Within GGA-PBE, hexagonal Mn₃Sn (0001) (P6₃/mmc, hexagonal) (8.6 Å thick film) is found to have a mean nearest-neighbour distance of 2.562 Å, a slab thickness between the outermost nuclei of 7.058 Å and a smallest interatomic separation of 2.455 Å.

Within GGA-PBE, a substitutional vanadium impurity at the W site in cubic WReO₆ (Fm3̄m, cubic) (1/4 substitution) (remark: doubtful: the cell isn't fully relaxed) is found to have a near-Fermi-level density of states (DOS, window half-width ≈ 0.4 eV) of 0.152 states/eV per atom.

Within GGA-PBE, neutral antisite Si on the Ni sublattice in tetragonal PtNiSi (I4̄m2, tetragonal) (supercell of 24 atoms) is found to have a mean outward relaxation of the nearest neighbours around the defect of 0.059 Å and a maximum atomic displacement in the host lattice of 0.059 Å.

The (11-20) surface of InVC2 (R3m) (10.2 Å film) was studied in HSEsol, where its ionization potential equals 4.55 eV.

Pb substituting for Mn in MnBi2Te4 (R-3m) (1 in 4) was studied in PBE+D3(BJ), where its total spin moment per cell equals 15 μ_B and its largest local spin magnetic moment μ_spin equals 4.165 μ_B.

A substitutional P impurity at the Se site in cubic Ca₆Pb₂NSe (Fm3̄m, cubic) (1/4 substitution) was studied in GGA-PBEsol (remark: doubtful), where its near-Fermi-level density of states (DOS, window half-width ≈ 0.4 eV) equals 0.416 states/eV per atom.

Within GGA-PBEsol, a substitutional Cd impurity at the In site (next to 4 P) in rhombohedral In₂Ga₂P₃As (R3m, rhombohedral) (1/8 substitution) (remark: doubtful) is found to have an energy of substitution of 0.73 eV.

Within AM05, the (11-20) surface of Sn2GeSi (R3m) (4.2 Å film, hydrogen-capped) is found to have an ionization potential of 4.84 eV.

Within LDA, trigonal MnZnS₂ (112̄0) (P3m1, trigonal) (7.7 Å thick film) (remark: not the ground state) is found to have a calculated bandgap of 0.74 eV.

hexagonal TiTaSi₂ (112̄0) (P6̄m2, hexagonal) (4.4 Å thick film) was studied in GGA-PBEsol, where its calculated bandgap equals 0.00 eV.

Within PET-OMat-S (machine-learned potential), a neutral missing Ga atom (site 2 of 2) in tetragonal AlGaP₂ (P4̄m2, tetragonal) (pure-element reservoirs, 24-atom supercell) is found to have a formation energy E_f of 4.35 eV.

Within GGA-PBE, a (010) film of TiSi (about 13 Å thick) is found to have a lattice parameter a of 3.645 Å, a lattice constant b of 3.802 Å, a mean nearest-neighbour distance of 2.635 Å and a z_max − z_min of the atomic positions of 10.66 Å.

A neutral missing Ge atom (site 2 of 4) in monoclinic Ge₄Si (C2/m, monoclinic) (Si-rich case, periodic cell with 30 atoms) was studied in r²SCAN (remark: doubtful: it includes the strain energy of another functional's geometry), where its formation energy E_f equals 3.15 eV.

Within PBE+D3(BJ), orthorhombic YTe₃ (Cmcm, orthorhombic) is found to have a lattice parameter a of 4.290 Å, a lattice constant b of 25.19 Å, a unit-cell parameter c of 4.261 Å, a mass per unit volume of 6.805 g/cm³, a mean nearest-neighbour distance of 3.091 Å and a mean spacing of neighbouring layers of 12.59 Å.

Within GGA-PBEsol, trigonal Ge₂SiC (P3m1, trigonal) is found to have a near-Fermi-level density of states (DOS, window half-width ≈ 0.4 eV) of 0.187 states/eV per atom.

rhombohedral Ga₂NAs (R3m, rhombohedral) was studied in GGA-PBEsol, where its average volume per atom equals 17.0 Å3/atom.